First-principles data

According to r2SCAN+rVV10 with HSE06 band edges, a film of Sn(100) on Sn-terminated SrSnO₃(010) (orthorhombic perovskite type) has an electron barrier of 0.712 eV.
At the r2SCAN+rVV10 with HSE06 band edges level, the NbIr₃(111) (Pm3̄m)/WSe₂(0001) (P6₃/mmc) interface (remark: this method failed a lab check: a barrier's change between two metals on one substrate) shows an electron barrier of 0.476 eV and a hole barrier of 0.940 eV.
At the r2SCAN+rVV10 with HSE06 band edges level, a W(100) contact to 1L-MoSi₂N₄ (remark: this method failed a lab check: a barrier's change between two contacts, against spectra) shows an electron barrier of -0.00516 eV and a hole barrier of 2.38 eV.
According to r2SCAN+rVV10 with HSE06 band edges, the SrTl(110) (Pm3̄m)/BP(110) (F4̄3m) interface (remark: this method failed a lab check: a barrier's change between two metals on one substrate) has an electron barrier of 1.11 eV and a hole barrier of 0.840 eV.
According to r2SCAN with HSE06 band edges, TaGe2 on Ge(110) has an electron barrier of 0.549 eV and a hole barrier of 0.104 eV.
At the r2SCAN+rVV10 with HSE06 band edges level, an Y(0001) contact to 1L-WSi₂N₄ (remark: the sheet didn't stay whole; this method failed a lab check: a barrier's change between two contacts, against spectra) shows an electron barrier of 1.10 eV and a hole barrier of 1.60 eV.
At the r2SCAN+rVV10 with HSE06 band edges level, P63/mmc Ti(10-10) on I4/mcm BaTe2(100) (remark: this method failed a lab check: a barrier's change between two metals on one substrate) shows an electron barrier of 0.648 eV and a hole barrier of 0.431 eV.
According to r2SCAN+rVV10 with HSE06 band edges, the Pb(100) (Fm3̄m)/SnO₂(100) (P4₂/mnm) interface (remark: this method failed a lab check: a barrier's change between two metals on one substrate) has an electron barrier of -0.366 eV and a hole barrier of 3.22 eV.
According to r2SCAN+rVV10 with HSE06 band edges, the YZn(100) (Pm3̄m)/CaO₂H₂(0001) (P3̄m1) interface, lattice match 2 (remark: this method failed a lab check: a barrier's change between two metals on one substrate) has an electron barrier of 0.439 eV and a hole barrier of 5.70 eV.
At the r2SCAN with HSE06 band edges level, Nb/Ga₂AsSb(001) (remark: this method failed a lab check: a barrier's change between two contacts on one III–V crystal; this method failed a lab check: a barrier's change between two nitrides or other such compounds on Si or Ge) shows an electron barrier of 0.151 eV and a hole barrier of 0.260 eV.
According to r2SCAN+rVV10 with HSE06 band edges, a CoSi₂(111) contact to 1L-HfSe₂ (remark: this method failed a lab check: a barrier's change between two contacts, against spectra) has an electron barrier of 0.288 eV and a hole barrier of 0.848 eV.
According to r2SCAN+rVV10 with HSE06 band edges, I4/mcm Mo5Si3(101) on R-3 SbI3(10-11) (remark: this method failed a lab check: a barrier's change between two metals on one substrate) has an electron barrier of 0.496 eV and a hole barrier of 1.69 eV.
At the r2SCAN+rVV10 with HSE06 band edges level, Rh(001) on LaInO3(100) (orthorhombic perovskite structure) shows an electron barrier of 1.75 eV.
According to r2SCAN+rVV10 with HSE06 band edges, the Nb₂GaC(0001) (P6₃/mmc)/InSb(111)A (F4̄3m) interface (remark: this method failed a lab check: a barrier's change between two metals on one substrate) has an electron barrier of 0.0264 eV and a hole barrier of 0.0623 eV.
According to r2SCAN with HSE06 band edges, WGe₂/CdSe(101̄0) (remark: this method failed a lab check: a barrier's change between two contacts on one III–V crystal; this method failed a lab check: a barrier's change between two nitrides or other such compounds on Si or Ge) has an electron barrier of 0.0181 eV and a hole barrier of 1.40 eV.
According to r2SCAN with HSE06 band edges, GdSi/AlP(110) (remark: this method failed a lab check: a barrier's change between two contacts on one III–V crystal; this method failed a lab check: a barrier's change between two nitrides or other such compounds on Si or Ge; 4f levels left out) has an electron barrier of 0.677 eV and a hole barrier of 1.58 eV.
According to r2SCAN+rVV10 with HSE06 band edges, the IrSi(101) (Pnma)/MgO(100) (Fm3̄m) interface (remark: this method failed a lab check: a barrier's change between two metals on one substrate) has an electron barrier of 3.49 eV and a hole barrier of 3.21 eV.
According to r2SCAN with HSE06 band edges, IrSi on AlGaSb2(001) (remark: this method failed a lab check: a barrier's change between two contacts on one III–V crystal; this method failed a lab check: a barrier's change between two nitrides or other such compounds on Si or Ge) has an electron barrier of 0.349 eV and a hole barrier of 0.499 eV.
According to r2SCAN+rVV10 with HSE06 band edges, the Rh(110) (Fm3̄m)/CaF₂(110) (Fm3̄m) interface (remark: this method failed a lab check: a barrier's change between two metals on one substrate) has an electron barrier of 3.61 eV and a hole barrier of 5.88 eV.
According to r2SCAN+rVV10 with HSE06 band edges, the W₅Si₃(101) (I4/mcm)/Ba₃P₂O₈(0001) (R3̄m) interface (remark: this method failed a lab check: a barrier's change between two metals on one substrate) has an electron barrier of 2.81 eV and a hole barrier of 4.24 eV.
According to r2SCAN+rVV10 with HSE06 band edges, Pnnm NiSb2(110) on I-42d CuGaTe2(110) (remark: this method failed a lab check: a barrier's change between two metals on one substrate) has an electron barrier of 0.793 eV and a hole barrier of 0.407 eV.
According to r2SCAN+rVV10 with HSE06 band edges, the NiSi₂(110) (Fm3̄m)/MgSiAs₂(100) (I4̄2d) interface, lattice match 2 (remark: this method failed a lab check: a barrier's change between two metals on one substrate) has an electron barrier of 0.868 eV and a hole barrier of 0.889 eV.
According to r2SCAN+rVV10 with HSE06 band edges, a film of Cu(001) on HfO₂(111) (baddeleyite structure) has an electron barrier of 1.71 eV.
At the r2SCAN+rVV10 with HSE06 band edges level, the LaSn₃(111) (Pm3̄m)/KDyS₂(0001) (R3̄m) interface (remark: this method failed a lab check: a barrier's change between two metals on one substrate; 4f levels left out) shows an electron barrier of 2.86 eV and a hole barrier of 0.302 eV.